Calculated properties

Q: What does r2SCAN+rVV10 give for a Sr2NI(10-14) (R-3m)/Ag2SiO3(011) (P212121) stack?
A: The separation work is 1.42 J/m2, the d_min (film–substrate) is 2.02 Å and the interface dipole is -0.424 eV.

Q: What does HSE06 with r2SCAN's spin-orbit shift give for the 2D heterostructure PtSTe/MoSe2?
A: The calculated band gap Eg of MoSe2 is 1.79 eV and the calculated band gap Eg of PtSTe is 1.23 eV.

Q: What does r2SCAN+rVV10 give for I41/amd Sn(101) on Fd-3m HfMo2(110)?
A: The separation work is 3.45 J/m2, the d_min (film–substrate) is 2.84 Å and the contact potential difference Φ(Sn) − Φ(HfMo2) is -0.0334 eV.

Q: What does r2SCAN+rVV10 with HSE06 band edges give for Ba2ZnN2(001) (I4/mmm) deposited on CuAlTe2(001) (I-42d), fit 2?
A: The valence band discontinuity ΔEv (positive if higher in Ba2ZnN2) is 0.906 eV and the conduction band discontinuity ΔEc (positive if higher in Ba2ZnN2) is -0.0207 eV.

Q: What does r2SCAN+rVV10 give for a ZnSb(010) (Pbca)/CuGaS2(103) (I-42d) stack?
A: The separation work is 0.977 J/m2, the d_min (film–substrate) is 2.30 Å and the interface dipole is -1.23 eV.

Task: estimate the r2SCAN+rVV10 result for a Pt(110) (Fm-3m)/Ta5B6(010) (Cmmm) stack, fit 3.
Answer: d_min (film–substrate) 1.95 Å

Q: What does r2SCAN+rVV10 give for a Ba2Bi2O5(100) (P21/c)/ZnS(10-10) (P63mc) [4H polytype] stack?
A: The separation work is 0.528 J/m2, the d_min (film–substrate) is 1.87 Å and the interface dipole is -0.984 eV.

Task: estimate the r2SCAN+rVV10 result for a PbS(100) (Fm-3m)/PbTe(100) (Fm-3m) stack.
Answer: separation work 0.452 J/m2, d_min (film–substrate) 3.32 Å and interface dipole -0.211 eV

Task: estimate the r2SCAN+rVV10 result for a Na(100) (Im-3m)/ZrIr3(100) (Pm-3m) stack.
Answer: separation work 1.80 J/m2, d_min (film–substrate) 2.80 Å and contact potential difference Φ(Na) − Φ(ZrIr3) -2.49 eV

Task: estimate the DFT (r2SCAN) result for the As impurity in Al at T = 400 K.
Answer: grain-boundary segregation free energy ΔG_seg -0.514 eV, segregation energy at the most favourable site -0.600 eV and solute-induced volume change ΔV per solute atom 3.06 Å^3

Q: What does r2SCAN+rVV10 give for a NiSi2(111) (Fm-3m)/Au(111) (Fm-3m) stack?
A: The separation work is 2.32 J/m2, the d_min (film–substrate) is 2.35 Å and the contact potential difference Φ(NiSi2) − Φ(Au) is -0.526 eV.

Q: What does r2SCAN with HSE06 band edges give for the InAlAs2(001)–WC interface (remark: this method failed a lab check: a barrier's change between two contacts on one III–V crystal; this method failed a lab check: a barrier's change between two nitrides or other such compounds on Si or Ge)?
A: The ΦBn is 0.423 eV and the ΦBp is 0.937 eV.

Task: estimate the HSE06 with spin–orbit coupling result for the In0.0625Al0.875Ga0.0625Sb/InAsSb (37.5% Sb) interface, (001) orientation, at the in-plane lattice constant of InAs0.9375Sb0.0625 (remark: a layer has next to no gap).
Answer: conduction band discontinuity ΔEc (positive if higher in InAs0.625Sb0.375) -1.22 eV, valence band discontinuity ΔEv (positive if higher in In0.0625Al0.875Ga0.0625Sb) -0.135 eV, calculated band gap Eg of In0.0625Al0.875Ga0.0625Sb 1.38 eV and calculated band gap Eg of InAs0.625Sb0.375 0.0220 eV

Q: What does r2SCAN with HSE06 band edges give for the In2AsP(001)–Tm interface (remark: this method failed a lab check: a barrier's change between two contacts on one III–V crystal; this method failed a lab check: a barrier's change between two nitrides or other such compounds on Si or Ge; 4f levels left out)?
A: The ΦBn is -0.263 eV and the ΦBp is 1.01 eV.

Task: estimate the r2SCAN+rVV10 with HSE06 band edges result for I41/amd ScVO4(100) on P-31m InSiTe3(0001).
Answer: valence band discontinuity ΔEv (positive if higher in ScVO4) -3.41 eV and conduction band discontinuity ΔEc (positive if higher in ScVO4) -0.140 eV

Q: What does r2SCAN with HSE06 band edges give for a TlW/a-HfO2 gate stack (remark: a learned potential made the glass; doubtful)?
A: The ΦBp is 3.82 eV.

Task: estimate the r2SCAN+rVV10 with HSE06 band edges result for Sb2S3(100) (Pnma) deposited on Ge(110) (Fd-3m).
Answer: valence band discontinuity ΔEv (positive if higher in Sb2S3) -1.53 eV and conduction band discontinuity ΔEc (positive if higher in Sb2S3) -0.413 eV

Task: estimate the r2SCAN+rVV10 result for a Pt(111) (Fm-3m)/InGaN2(010) (Pmc21) [wurtzite (10-10)] stack.
Answer: d_min (film–substrate) 2.08 Å and interface dipole 1.13 eV

Task: estimate the r2SCAN+rVV10 result for an Al(100) (Fm-3m)/GeS(100) (Pnma) stack (remark: this method failed a lab check: work of separation).
Answer: separation work 0.577 J/m2

Q: What does r2SCAN+rVV10 give for a SrP(10-10) (P-62m)/AgCl(100) (Fm-3m) stack?
A: The separation work is 1.53 J/m2, the d_min (film–substrate) is 2.42 Å and the interface dipole is -1.04 eV.

Q: What does r2SCAN+rVV10 with HSE06 band edges give for AlSb(110) (F-43m) deposited on AlNbO4(110) (C2/m)?
A: The valence band discontinuity ΔEv (positive if higher in AlSb) is 4.17 eV and the conduction band discontinuity ΔEc (positive if higher in AlSb) is 0.611 eV.

Task: estimate the r2SCAN+rVV10 result for an AgAlTe2(101) (I-42d)/SrAgP(0001) (P63/mmc) stack.
Answer: separation work 1.03 J/m2, d_min (film–substrate) 2.51 Å and interface dipole 1.84 eV

Q: What does r2SCAN+rVV10 give for a ZrTe2(0001) (P-3m1)/Cs2PbCl6(110) (Fm-3m) stack?
A: The d_min (film–substrate) is 3.38 Å and the interface dipole is -0.976 eV.

Q: What does DFT (r2SCAN) give for CuGa3P2Se2 (P-4m2)?
A: The ΔHf is -0.54 eV per atom.

Task: estimate the r2SCAN+rVV10 result for a TiSe2(0001) (P-3m1)/RhTe(10-11) (P63/mmc) stack.
Answer: separation work 0.396 J/m2, d_min (film–substrate) 2.46 Å and contact potential difference Φ(TiSe2) − Φ(RhTe) 0.772 eV

Q: What does r2SCAN+rVV10 with HSE06 band edges give for SiO2(101) (I-42d) deposited on AlF3(10-11) (R-3c), fit 2?
A: The valence band discontinuity ΔEv (positive if higher in SiO2) is 2.36 eV and the conduction band discontinuity ΔEc (positive if higher in SiO2) is -0.558 eV.

Q: What does DFT (r2SCAN) give for the ZrPtGa (10-11) surface (No. 190)?
A: The surface formation energy is 1.85 J/m2.

Q: What does DFT (r2SCAN) give for amorphous PrYO3 on GaN (remark: a learned potential made the glass)?
A: The insulator mass density ρ is 5.57 g cm⁻³ and the electronic dielectric constant of the gate insulator is 3.92.

Task: estimate the r2SCAN+rVV10 with HSE06 band edges result for a LiPd(0001) (P-6m2) contact on GaPO4(0001) (P3121), fit 2 (remark: this method failed a lab check: a barrier's change between two metals on one substrate).
Answer: ΦBn 0.332 eV and ΦBp 6.38 eV

Q: What does HSE06 with spin–orbit coupling give for the InGaAs (50% In)/In0.875Ga0.125As0.3125P0.6875 interface, (001) orientation, at the in-plane lattice constant of InP?
A: The conduction band discontinuity ΔEc (positive if higher in In0.875Ga0.125As0.3125P0.6875) is 0.148 eV, the valence band discontinuity ΔEv (positive if higher in In0.5Ga0.5As) is 0.265 eV, the calculated band gap Eg of In0.5Ga0.5As is 0.652 eV and the calculated band gap Eg of In0.875Ga0.125As0.3125P0.6875 is 1.06 eV.

Task: estimate the r2SCAN+rVV10 result for a Ba2NF(0001) (R-3m)/MoSe2(0001) (P63/mmc) stack, fit 2.
Answer: separation work 0.378 J/m2, d_min (film–substrate) 2.81 Å and interface dipole -1.18 eV

Q: What does r2SCAN+rVV10 give for a Mo2B(101) (I4/mcm)/Ru(10-10) (P63/mmc) stack, fit 3?
A: The separation work is 5.92 J/m2, the d_min (film–substrate) is 2.10 Å and the contact potential difference Φ(Mo2B) − Φ(Ru) is -0.524 eV.